Calculated properties

BaSrSnTiO6 (Pmm2) / HSE06 (remark: doubtful: it includes the strain energy of another functional's geometry) / excess enthalpy over a mechanical mixture of P4mm Ba2SnTiO6 and P4mm Sr2SnTiO6: 4.242 meV/atom